First-principles data

Compound; Space group; System; Theory; Remark; A_iso(³¹P) [MHz]; Dipolar ³¹P hyperfine coupling T (A∥ = A_iso + 2T) [MHz]
zincblende GaP; -; Vac_Ga–H_i pair, charge -1, spin 1/2, about Cs symmetry, nucleus: P with 4 Ga at 2.36 to 2.38 Å, 3.8 Å from the atom with the most spin; r2SCAN on HSE06 geometries; the isotropic part lacks core polarization; 39.9; 16.0
4H-SiC; P63mc; B on C's site next to P on Si's site, 4H polytype, charge +1, spin 1/2, on the quasi-cubic site of C and the quasi-cubic site of Si, about C1 symmetry, nucleus: P with 3 C at 1.82 Å and 1 B at 1.87 Å, part of the defect, 1.87 Å from the atom with the most spin; PBEsol on HSE06 geometries; "the isotropic part lacks core polarization; in a test radical the isotropic part was over 25% off the all-electron value"; -26.8; -0.95